Simulation summary

formula; symmetry; system; functional; maximum site-projected spin moment [μ_B]
Gd2O7Si2; #14; (010) face, slab thickness = 11.0 Å; HSE06; 6.925
CaCu3Ge2O12Si2; #12; -; PBEsol+U; 0.690
BrCrSe; #156; 2D sheet, 2 ML; rMS-RPBEl; 3.173
F6IrK; -; (11-20)-oriented film, ≈8-Å-thick layer with the outermost F substituted by Cl, indices in the ordered crystal's lattice basis; r2SCAN; 1.194